When the etch step (*N)2(*NH)Si(OH) + HF(g) + NH3(g) → (*N)(*NH)SiF(OH) + *NH + NH3(g) (HF breaking the Si-N back bond (to *N), with NH3 as the proton's relay) on OH/NH-terminated β-Si₃N₄(0001) (6.0 OH/nm², 6.0 NH/nm²) (cell area 1.50 nm²) is calculated with HSE06-D3(BJ)//r2SCAN+rVV10 with a ωB97M-V cluster correction (remark: not checked against measurements; the surface is metastable, as it has a lower form), the energy of reaction for infinitely separated reactants and products is -0.02 eV and the reaction energy ΔEr (free reactants to adsorbed products, desorption excluded) is -0.33 eV.

When the reaction O-AlH2(NEtMe2)* + O3 → O-AlH(NEtMe2)(OOOH)* (oxidant's insertion; following O-H* + AlH3(NEtMe2) → O-AlH2(NEtMe2)* + H2; the grafted Al is bonded to one O of the surface) on α-cristobalite SiO₂(101) with 4.9 single Si-OH groups per nm² (1.63 nm² supercell) is calculated with r2SCAN+rVV10, the Al-O bond length of the newly formed bond in the product is 1.78 angstrom and the H-O bond length of the newly formed bond in the product is 0.98 angstrom.

When Mg on Al's site in luzonite Ga3AlAs4 in P-43m (an ordered alloy, with the pure elements as reservoirs) is calculated with r2SCAN with HSE06 band edges (remark: not checked against measurements), the formation energy ΔEf with the Fermi level at the center of the bandgap is 0.29 eV and the favored charge state for the Fermi level at the gap center is -1 e.

We ran r2SCAN + T-matrix and Boltzmann transport on Cl on C's site in 4H-SiC in P63mc (4H polytype, hexagonal (h) C site, neutral, 1 unpaired electron, 1e20 defects/cm³, averaged over directions) (remark: this method missed its lab check; leaves out scattering by the defect's spin or reorientation) and found that its lattice contribution to thermal conductivity at room temperature including boundary scattering with Lb = 20 nm is 23.4 W/(m K), its lattice contribution to thermal conductivity at room temperature including boundary scattering with Lb = 100 nm is 48.3 W/(m K) and its lattice contribution to thermal conductivity at room temperature including boundary scattering with Lb = 1000 nm is 96.7 W/(m K).

We ran PBEsol on HSE06 geometries on the beryllium–beryllium complex (BeC–BeC) in C in Fd3̄m (charge +1, spin 1/2, about Cs symmetry, nucleus: C with 3 C at 1.51 to 1.52 Å and 1 Be at 1.80 Å, with the most spin) and found that its isotropic ¹³C hyperfine coupling constant is 60.5 MHz, its ¹³C anisotropic hyperfine parameter b (A∥ = a + 2b) is 28.0 MHz and its local spin population from Voronoi analysis is 0.235 electrons.

We ran PBEsol on interstitial nitrogen at the prism-plane ⟨a⟩-type edge dislocation in Ti in P6₃/mmc (dislocation with 1/3⟨11-20⟩ Burgers vector on the (11̄00) slip plane, line sense along [0001], supercell length 9.2 Å per defect along the line) (remark: the same calculation in r2SCAN missed its lab check in other metals) and found that its defect–dislocation binding energy, positive for attraction is 0.11 eV.

When Ta-on-Hf substitutional defect near the amorphous HfO₂/amorphous SiO₂ heterointerface (within a-HfO₂, 0.1 Å beyond interface 2, first shell of 7 O) is calculated with r²SCAN (remark: one site in one model; includes a wider rearrangement of the stack; the same calculation in HSE06 missed its lab check), the E(+1/-1) − EV, with EV of amorphous HfO₂ is 3.40 eV.

When BAs in F4̄3m (sheared along [112̄] on the (111) plane with hydrostatic pressure held at 8 GPa, remaining stresses relaxed, stress and strain referenced to the hydrostatically compressed crystal) is calculated with r²SCAN, the bond distance r_B–As (bond with the largest elongation, shear strain 17.5%) is 2.083 angstrom, the bond distance r_B–As (bond with the largest elongation, shear strain 21%) is 2.091 angstrom, the bond distance r_B–As (bond with the largest elongation, shear strain 24.5%) is 2.099 angstrom, the bond distance r_B–As (bond with the largest elongation, shear strain 28%) is 2.107 angstrom, the bond distance r_B–As (bond with the largest elongation, shear strain 31.5%) is 2.117 angstrom and the bond distance r_B–As (bond with the largest elongation, shear strain 35%) is 2.128 angstrom.

We ran one-shot HSE06 on r2SCAN+rVV10 orbitals and geometries on a 6-cation-layer (0001) free-standing slab of La₂O₃ in the hexagonal P-3m1 phase (1 Al on La sites per 53 Å² surface cell, in the second cation layer, 2×2 supercell, bare, hkl referred to 3.9 × 3.9 × 6.1 Å) (remark: not checked against measurements) and found that its solution energy (taking up corundum and giving off hexagonal La2O3) is 1.082 eV per Al.

We ran G0W0@ωB97X-D3(BJ)//ωB97X-D3(BJ) on gaseous RuMeF3 (name: trifluoro(methyl)ruthenium) (remark: not checked against measurements; a ground state's spin is unsure) and found that its negative of the energy of occupied level 7 relative to vacuum, counted from the highest, degenerate levels grouped is 13.6 eV, its negative of the energy of occupied level 8 relative to vacuum, counted from the highest, degenerate levels grouped is 14.2 eV, its negative of the energy of occupied level 9 relative to vacuum, counted from the highest, degenerate levels grouped is 14.3 eV, its negative of the energy of occupied level 10 relative to vacuum, counted from the highest, degenerate levels grouped is 14.3 eV, its negative of the energy of occupied level 11 relative to vacuum, counted from the highest, degenerate levels grouped is 14.7 eV and its negative of the energy of occupied level 12 relative to vacuum, counted from the highest, degenerate levels grouped is 15.0 eV.

We ran r²SCAN on the Si-O pair (Si on Mo's site and interstitial O) in Mo in Im-3m (108-site supercell, 2.76 Å apart, sharing no host neighbours, O beside 5 Mo) and found that its change in relaxation volume upon pair formation is 1.2 Å3, its max. displacement of a matrix atom is 0.34 angstrom, its QTAIM atomic charge q(Si) is -0.48 e, its closest Si-Mo contact is 2.59 angstrom, its distance of the silicon atom from its nominal lattice position is 0.25 angstrom and its QTAIM atomic charge q(O) is -1.25 e.

We ran ωB97M-V//ωB97X-D3(BJ) on the gas-phase dissociative electron attachment e⁻ + CrO2(OH)(OiPr) → CrO(OH)(OiPr)⁻ + O (remark: not checked against measurements; the double hybrid and the other functionals disagree) and found that its thermochemical reaction threshold ΔE(0 K) is 2.16 eV.

When RhH(PF₃)₃ + SiH₄ → RhH₂(SiH₃)(PF₃)₃ (gas phase, oxidative addition) is calculated with PBE0-D3(BJ)//ωB97X-D3(BJ) (remark: the same calculation in ωB97M-V missed its lab check on activation energies; a far lower saddle may exist), the enthalpy of the singlet transition state for step 2 of 2 relative to the separated reactants at 298 K is -48.7 kJ mol⁻¹.

We ran G0W0@ωB97X-D3(BJ)//ωB97X-D3(BJ) on gaseous TiEt (name: ethyltitanium) (remark: not checked against measurements) and found that its negative of the energy of occupied level 7 relative to vacuum, counted from the highest, degenerate levels grouped is 13.9 eV, its negative of the energy of occupied level 8 relative to vacuum, counted from the highest, degenerate levels grouped is 14.5 eV, its negative of the energy of occupied level 9 relative to vacuum, counted from the highest, degenerate levels grouped is 19.2 eV and its negative of the energy of occupied level 10 relative to vacuum, counted from the highest, degenerate levels grouped is 23.1 eV.

We ran r2SCAN+rVV10//rev-vdW-DF2 on PH₃ adsorbed on the (100) facet of NiAl with Al as the terminating layer (remark: the same calculation in rev-vdW-DF2 missed its lab check) and found that its adsorption energy ΔE_ads (exothermic negative) is -0.96 eV.

We ran PBEsol on r2SCAN+rVV10 geometries on a short-circuited NbN(110)/Hf₀.₅Zr₀.₅O₂(001)/NbN(110) capacitor with a ferroelectric Pca2_1 film (single-domain ordered-alloy slab with 8 cation planes, rock-salt-structured NbN strained to match it, abrupt contacts, P = 0 for cubic fluorite) (remark: the same calculation in r2SCAN+rVV10 missed its lab check; includes any change in the interface's bonding) and found that its change in electron Schottky barrier height on polarization reversal (P away from minus toward the electrode) is 1.44 eV.

When an ordered monolayer of the thiol C8H18S (R-SH → RS* + ½ H2, R = octyl) on uncoated θ-TaN(0001) whose outermost layer is Ta (surface density 5.38 molecules per nm², 2 in each cell) is calculated with rev-vdW-DF2 (remark: not checked against measurements; the uncoated surface has a lower, rebuilt form), the reaction energy per molecule relative to the uncoated surface and gas-phase molecules (negative = favorable) is -3.29 eV and the grafting energy per unit area from the vapour onto the ungrafted surface (negative = favourable) is -17.7 eV/nm².

When a Zn atom (bonded to 5 O; 3.29 Å from the defect) at interstitial H (charge -1; as H on metal; nearest metals In at 1.9 Å, In at 2.0 Å, Zn at 2.8 Å, In at 2.9 Å and Zn at 3.1 Å) in amorphous indium zinc oxide with an atomic In:Zn ratio of 1:2 is calculated with r²SCAN (remark: not checked against measurements; a learned potential made the glass; usually not the lowest form at this charge; without the cell's charged background, about 0.2 eV higher per unit of positive charge; with the core hole its sign may differ), the initial-state contribution to the Zn 1s binding energy shift from the average over Zn atoms in the defect-free film is -0.11 eV and the ΔEB(Zn 1s, initial state) with respect to the same site in the defect-free cell is -0.09 eV.

We ran r²SCAN on Ru in Fm3̄m (fully relaxed (111)[1̄1̄2] shear deformation) (remark: past the first instability in r2SCAN) and found that its minimum eigenvalue of the acoustic tensor at 10.5% shear strain is 120.2 GPa, its minimum eigenvalue of the acoustic tensor at 14% shear strain is 115.2 GPa and its minimum eigenvalue of the acoustic tensor at 24.5% shear strain is 2.4 GPa.

When the etch step CCl4(g) → CCl3 (on 2 Rh) + Cl (on 3 Rh), where the CCl3 is held only through its Cl, with no bond from its C to the surface (CCl4 breaking its C-Cl bond) on bare Rh(111) (0.99 nm² cell) is calculated with r2SCAN+rVV10 (remark: r2SCAN+rVV10's magnetism here may be an artefact), the Bader charge of the reacting C atom at the transition state is 0.38 e and the Bader charge of the reacting Cl atom at the transition state is -0.29 e.

We ran DD-PBE0 on HSE06 geometries on Y on Al's site next to a vacancy of N in wurtzite AlN in P63mc (charge +2, spin 1/2, about Cs symmetry, nucleus: Al with 4 N at 1.82 to 2.22 Å, 3.82 Å from the atom with the most spin) (remark: the isotropic part lacks core polarization) and found that its a_iso(²⁷Al) is -6.92 MHz and its ²⁷Al anisotropic hyperfine constant b (A∥ = a + 2b) is 1.59 MHz.

When the reaction Hf* + 4 F* + 3 H(Me2amd)(g) → Hf vacancy + HfF(Me2amd)3(g) + 3 HF(g) (Me2amd = N,N'-dimethylacetamidinate) at a top Hf atom (originally bonded to 6 F) on (1̄11) surface of HfF₄ (1.78 nm² supercell) is calculated with RPBE//r2SCAN+rVV10 (remark: r2SCAN+rVV10 missed its lab check on which materials etch), the overall reaction energy per atom removed is 3.55 eV.

When an unsupported (0001) film with a thickness of 0.79 nm, made of Co in P6₃/mmc (4 atomic planes, ordered array of 9.6 O adatoms per nm² on the upper surface) is calculated with r2SCAN on rescaled PBEsol geometries, the Fermi-level DOS normalized per conductor atom is 0.611 states/(eV atom).

We ran r²SCAN on an added N atom (bonded to 6 Ti at 2.00 to 2.08 Å; 2.1 Å into the electrode from the electrode's outer plane) at N on C's site (2.1 Å into the electrode from the electrode's outer plane) in a stack of monoclinic HfO2(001) between Ti3AlC(001) electrodes (remark: one small model of the interface; the stack's own moments are left out) and found that its N Bader charge (ground state) is -2.00 e.

When an O atom (bonded to 2 Ga and 1 Zn; to 2 Ga and 2 Zn without the defect; 2.99 Å from the defect) at an O vacancy (charge 0; the missing O was bonded to 2 Ga and 1 Zn; nearest metals Ga at 1.4 Å, Ga at 1.6 Å, Zn at 2.4 Å, Ga at 3.1 Å and Ga at 3.3 Å) in amorphous gallium zinc oxide with an atomic Ga:Zn ratio of 2:1 is calculated with r²SCAN (remark: such values missed their lab check; a learned potential made the glass), the ¹⁷O quadrupolar coupling constant C_Q is 5.09 MHz and the quadrupolar asymmetry is 0.53.

When the ligand transfer F* + TiCl4 → Cl* + TiFCl3, which hands Cl to a top Hf atom (originally bonded to 6 F; already with 2 Cl in place of as many F) on (100) surface of HfF₄ (1.52 nm² supercell) is calculated with transition-state theory on ωB97M-V//r2SCAN+rVV10 (remark: r2SCAN+rVV10 missed its lab check on barriers; a higher saddle may lie on the way; other bonds change too; the barrier may be largely the molecule's release from another site; the products lie above the transition state; the saddle may be that of another motion), the log10 of the rate in s⁻¹ at which a free site reacts over the barrier with the gas at 1 Torr, 150 °C is 3.0, the log10 of the rate in s⁻¹ at which a free site reacts over the barrier with the gas at 1 Torr, 250 °C is 2.4, the log10 of the rate in s⁻¹ at which a free site reacts over the barrier with the gas at 1 Torr, 350 °C is 2.0, the log10 of the kinetic constant in s⁻¹ for the adsorbed molecule passing over the barrier at 150 °C is 4.2, the log10 of the kinetic constant in s⁻¹ for the adsorbed molecule passing over the barrier at 250 °C is 5.8 and the log10 of the kinetic constant in s⁻¹ for the adsorbed molecule passing over the barrier at 350 °C is 6.9.

When the reaction Ti(CH3)2Cp2* → Ti(cyclo[CCHCHCHCH])(CH3)2(Cp)* + H* on Si-terminated C54-TiSi2(111) precovered with 5.5 I per nm² (supercell area of 1.82 nm²) is calculated with harmonic transition-state theory on optB88-vdW//rev-vdW-DF2 (remark: the same calculation in rev-vdW-DF2 missed its lab check on clean surfaces' barriers; the surface itself rearranges; the layer rearranges into a higher form than its reference, and a lower one may exist; may be too fast, as any rise to the separated fragments isn't counted), the log10 of the forward rate constant in s⁻¹ at 200 °C is -3.5, the log10 of the forward rate constant in s⁻¹ at 300 °C is -0.8, the log10 of the forward rate constant in s⁻¹ at 400 °C is 1.1 and the log10 of the reactive uptake coefficient at 300 °C, excluding site blocking by the layer is -11.8.

When aqueous [Hf(C6H4O2)2(OH)(H2O)2]⁻ (pentagonal bipyramidal, singlet, ligand bound by 4 phenolic O; ligand, in any protonation state: catecholate) is calculated with ωB97M-V/SMD//B3LYP-D4 with 12 explicit outer waters, the sum of IAO charges on the outer-shell water molecules is -0.25 e.

We ran r2SCAN+rVV10 on SrTiO₃ (perovskite, 8 f.u. cell, 2 Na in place of Sr, 2 Nb in place of Ti) (SG P1, 1 SQS cell, unstressed, pc axes a ≤ b ≤ c) (remark: this method missed its lab check; functionals give different space groups; the cell is polar, so this may be a frozen ferroelectric's response; its force constants are noisier than usual; omits the quantum motion that keeps real SrTiO3 non-polar) and found that its soft-mode frequency along the a axis is 40 cm^-1, its wavenumber of the soft transverse optical phonon polarised along b is 127 cm^-1, its soft-mode frequency along the c axis is 40 cm^-1, its soft-mode dielectric strength normalised to the sum over all polar phonons (E ∥ a) is 0.11, its Δε_soft/ε_ion along b is 0.14 and its c-axis soft-mode contribution normalized to the c-axis ionic dielectric constant is 0.11.

We ran TASK on r2SCAN geometries on InAs (F-43m) with Ti on 3.12% of the In sites (5.6×10²⁰ cm⁻³) (periodic array of neutral dopants, at the undoped r2SCAN+rVV10 lattice, site symmetry -42m, no spin-orbit coupling) (remark: not checked against measurements; another form is close in energy, and other methods may prefer it) and found that its calculated band center of the majority-spin Ti d states within the gap relative to E_VBM is 0.58 eV, its calculated bottom of the majority-spin Ti d level in the gap, above the valence band edge is 0.56 eV, its calculated top of the majority-spin Ti d impurity band in the band gap, measured from the valence band maximum is 0.63 eV, its majority-spin in-gap Ti d level occupation is 100 % and its PDOS weight on Ti of the majority-spin Ti-d in-gap state is 79 %.

We ran r²SCAN on a Zn atom (bonded to 6 O at 1.92 to 2.48 Å) in amorphous gallium zinc oxide with an atomic Ga:Zn ratio of 1:1 (melt-quench model no. 5, without defects) (remark: such values missed their lab check; a learned potential made the glass) and found that its ⁶⁷Zn quadrupole coupling C_Q (eQV_zz/h) is -28.1 MHz and its quadrupolar asymmetry is 0.27.

When P_i in amorphous Ni₅₀Zr₅₀ (largest-void insertion with ionic relaxation, mean of the per-site values) is calculated with r²SCAN (remark: a learned potential made the glass), the QB(P), relaxed site is -1.40 e, the Bader volume of P at its equilibrium site is 18.3 Å3, the magnetic moment on P at its relaxed site is 0 Bohr magnetons and the shortest interatomic distance from P after relaxation is 2.22 angstrom.